First-principles data

Crystal; Symmetry; Functional; Remark; Result
Mg2SnGeP4; No. 82; mBJ; -; harmonic mean of the directional hole effective masses 0.423 m_e
ZnHgTi2O6; No. 146; r2SCAN; -; "harmonic mean of the directional hole effective masses 1.496 m_e; frequency of the highest optical mode at Γ in the computed cell 692.9 cm⁻¹"
K2H2IBr3; No. 156; PBEsol; -; "harmonic mean of the directional hole effective masses 2.635 m_e; frequency of the highest optical mode at Γ in the computed cell 1468 cm⁻¹; enthalpy of mixing ΔH_mix from the P63/mmc end members KHBr2 and KHI2 1.991 meV per atom"
Li2SnGeBr6; No. 146; LDA; -; harmonic mean of the directional hole effective masses 0.927 m_e
scandium oxysulfide; No. 164; PBEsol; -; "harmonic mean of the directional hole effective masses 0.682 m_e; Voigt–Reuss–Hill shear modulus 77.88 GPa; modulus of elasticity (Hill average) 198.9 GPa; c11 243.3 GPa; c12 108.3 GPa"
HgHfO3; No. 167; vdW-DF2; -; "harmonic mean of the directional hole effective masses 3.643 m_e; Voigt–Reuss–Hill shear modulus 72.04 GPa; modulus of elasticity (Hill average) 187.7 GPa; frequency of the highest optical mode at Γ in the computed cell 722.7 cm⁻¹; Poisson's ratio from the Hill-averaged bulk and shear moduli 0.303; polycrystalline longitudinal sound velocity 5.029 km s⁻¹"
Sr2PdO4; No. 65; PBEsol; -; "harmonic mean of the directional hole effective masses 1.530 m_e; Voigt–Reuss–Hill shear modulus 46.61 GPa; modulus of elasticity (Hill average) 120.4 GPa; Poisson's ratio from the Hill-averaged bulk and shear moduli 0.291; polycrystalline longitudinal sound velocity 5.644 km s⁻¹"
BiGaO2S; No. 99; r2SCAN; -; harmonic mean of the directional hole effective masses 0.731 m_e
HgZn2S2Te; No. 156; mBJ; -; harmonic mean of the directional hole effective masses 0.347 m_e
GaAl3P3Sb; No. 160; optPBE-vdW; -; harmonic mean of the directional hole effective masses 0.250 m_e
CsYS2O8; No. 164; r2SCAN; doubtful; harmonic mean of the directional hole effective masses 4.070 m_e
SnGe3STe3; No. 6; r2SCAN; doubtful: the gap is so narrow that the bands may be inverted; harmonic mean of the directional hole effective masses 0.114 m_e
Sr2SeS2; C2/m; r2SCAN; -; harmonic mean of the directional hole effective masses 0.726 m_e
CdAsP; No. 5; r2SCAN; doubtful; harmonic mean of the directional hole effective masses 0.691 m_e
CaPb2WO6; C2/m; HSEsol; -; "harmonic mean of the directional hole effective masses 0.670 m_e; Voigt–Reuss–Hill shear modulus 40.25 GPa; modulus of elasticity (Hill average) 108.1 GPa; frequency of the highest optical mode at Γ in the computed cell 838.4 cm⁻¹; Poisson's ratio from the Hill-averaged bulk and shear moduli 0.343; polycrystalline longitudinal sound velocity 4.370 km s⁻¹"
Bi2SSeTe; No. 11; vdW-DF2; -; harmonic mean of the directional hole effective masses 0.275 m_e
Na2InGaH4; No. 38; PBEsol; -; harmonic mean of the directional hole effective masses 0.241 m_e
InBiSe; No. 11; r2SCAN+rVV10; -; harmonic mean of the directional hole effective masses 0.425 m_e
Ga3BP4; R3m; LDA; -; harmonic mean of the directional hole effective masses 0.230 m_e
InGaAlBAs4; No. 82; SOGGA; -; harmonic mean of the directional hole effective masses 0.133 m_e
Mg6S5; No. 12; r2SCAN; -; harmonic mean of the directional hole effective masses 0.639 m_e
HfSnPtSeS5; P1; vdW-DF-cx; doubtful; harmonic mean of the directional hole effective masses 1.195 m_e
Cs2NaLiTeSe; No. 24; r2SCAN+D3(BJ); -; harmonic mean of the directional hole effective masses 0.981 m_e
CsCaBN2; No. 119; r2SCAN; -; harmonic mean of the directional hole effective masses 1.599 m_e